According to ωB97M-V//ωB97X-D3(BJ), the gas-phase dissociation Sn(tBu)(NMe2)2⁻ → Sn(tBu)(NMe2) + NMe2⁻ (remark: not checked against measurements) has an energy of dissociation at 0 K of 2.78 eV.
According to r2SCAN, interstitial O at the coincidence interface of Si-terminated NiSi2(111) with Ta-terminated WC-type TaN(0001) (most stable site, one solute atom per 0.88 nm², matched at 7:12 surface cells, rotated by 10.9°, TaN strained by -1% and -1%) (remark: an idealized interface, with no sites tried inside the TaN) has a distance from the O solute to the nearest Ta atom of 2.02 Å, a distance from the O solute to the nearest Ni atom of 2.19 Å, a distance from the O solute to the nearest N atom of 2.59 Å, a distance from the O solute to the nearest Si atom of 2.63 Å, a Bader charge of solute O of -1.25 e and a volume of the Voronoi polyhedron around the O solute of 11.2 Å3.
At the RPBE//r²SCAN+rVV10 level, the reaction C6H6N* + H2 → aniline + H* at a full inhibitor layer of aniline (bound by aniline → C6H6N* + ½ H2; 1.9 per nm²) on bare Ru(0001) surface (1.57 nm² cell) (remark: r2SCAN+rVV10 missed its lab check on layers' densities and losses) shows an Ea from the adsorbed state of 0.32 eV, a transition-state energy relative to the separated reactants of 0.28 eV, a reaction energy to the adsorbed products, relative to the separated reactants of -0.46 eV, an energy of the separated products relative to the separated reactants of -0.39 eV and a reaction energy for desorption of the gaseous product of 0.07 eV.
According to r²SCAN ΔSCF on r²SCAN+rVV10 geometries, a C atom (in C4H10Ga; bonded to 3 H and C; one of 2 alike) of the adsorbed product of the step O-H* + GaEt3 → O-GaEt2* + C2H6 on (0001)-oriented α-Al2O3 with its surface hydroxylated to 15.3 bridging OH per nm² (coverage 0.73 per nm²) (remark: its lab check passed, but had no case like this; the product may have lower forms) has a C 1s binding energy (referenced to the vacuum level of the adsorbate-free surface, calibrated to one measured line) of 288.74 eV.
At the r²SCAN+rVV10 level, a free-standing (011) slab of antipolar orthorhombic (Pbca) HfO2 with 12 cation layers (indexed on a 10.0 × 5.2 × 5.0 Å cell, bare) (remark: the same calculation in HSE06 missed its lab check; the k-mesh can miss a band edge) shows an E_vac − E_VBM(bulk) averaged over both surfaces of 6.96 eV.
According to B2GP-PLYP-D3(BJ)//ωB97X-D3(BJ), the gas-phase dissociation GaMe2(NHMe) → GaMe(NHMe) + CH3 (remark: not checked against measurements) has a BDE at 0 K of 3.22 eV.
According to RPBE//rev-vdW-DF2, the reaction COOH* → CO2* + H* on N/Ti-terminated TiN(100) (remark: not checked against measurements) has a reaction energy for separately adsorbed reactants and products of 0.22 eV.
According to r²SCAN+rVV10, AlHMe2 adsorbed on a free monolayer of MoS2 (coverage 0.72 per nm², intact) has a surface preparation energy (distortion to the adsorption geometry) of 0.01 eV, a distortion energy of the adsorbate, E_dist,ads of 0.10 eV, an interaction energy of the strained adsorbate and surface in the distortion/interaction analysis of -0.69 eV and a dispersion component of the adsorption energy from the nonlocal correlation functional of -0.29 eV.
According to r2SCAN, CsCl-type NiAl(110) with one surface Ni vacancy per cell (93 Å² surface cell) (remark: not checked against measurements) has a share of surface-reflected electrons that conserve k∥ of 0.77 and a fraction of electron reflection that is interband of 0.06.
According to transition-state theory on r²SCAN+rVV10, the reaction SiH3CH3(g) → SiH2CH3* + H* (dissociative adsorption; SiH2CH3 goes to the Ge atom and H to the Si atom) at the two atoms of one dimer (bare Si and bare Ge) on otherwise H-covered Si(001)-2×1 (2.36 nm² cell) (remark: this method missed its lab check on barriers) has a log10 of the rate constant in s⁻¹ from the adsorbed state at 800 °C of 10.5 and a log10 of the rate constant in s⁻¹ from the adsorbed state at 1000 °C of 10.7.
According to r²SCAN+rVV10, Ir(111) with Mg in a quarter of its top layer (remark: the added element's arrangement is assumed) has a work function Φ of 4.93 eV.
At the optB86b-vdW level, a parallel bilayer of SnSe2 on ZrSe2 in AbC CaB stacking (sites lettered from the bottom, anions in capitals, strained to a common lattice) (remark: not checked against measurements) shows an electrostatic potential difference (vacuum above minus vacuum below) of 128.2 mV.
According to r2SCAN, interstitial H near the interface of nitrided SiO2 on 4H-SiC(11-20) (3.8 Å into the amorphous SiO2 from interface 2, bonded to 1 N at charge +1, bonded to 1 Si at charge -1, Fermi level at the VBM of 4H-SiC, against H2 molecules) (remark: one site in one model; its depth differs with its charge; not checked against measurements) has a defect formation energy E_f for q = +1 of -0.91 eV.
At the rev-vdW-DF2//r²SCAN+rVV10 level, the reaction Mo(PhEt)2 → C16H19Mo* + H* (by C-H scission; Mo(PhEt)2 = bis(ethylbenzene)molybdenum) at a full inhibitor layer of acetylacetone (enol) (bound by Hacac → C5H7O2* + ½ H2; 2.7 per nm²) on bare W(110) surface (1.48 nm² cell) (remark: not checked against measurements) shows a reaction energy to the adsorbed products, relative to the separated reactants of 0.91 eV.
At the LAK on r²SCAN geometries level, a Zn atom (bonded to 4 O at 1.89 to 2.06 Å) in amorphous oxide of In and Zn in the atomic ratio 1:3 (defect-free, quenched sample 1) (remark: such values missed their lab check; a learned potential made the glass) shows a ⁶⁷Zn quadrupolar coupling constant C_Q of 34.8 MHz.
According to r2SCAN, an In atom (bonded to 5 O; to 6 O without the defect; 2.33 Å from the defect) at an O vacancy (charge +2; the missing O was bonded to 2 In and 1 Zn; nearest metals In at 2.1 Å, Zn at 2.2 Å, In at 2.3 Å, Zn at 2.9 Å and In at 2.9 Å) in amorphous In-Zn oxide (In:Zn = 1:1) (remark: such values missed their lab check, which had only other elements; a learned potential made the glass) has a quadrupole coupling constant C_Q of ¹¹⁵In of 218 MHz and an EFG asymmetry parameter η of 0.74.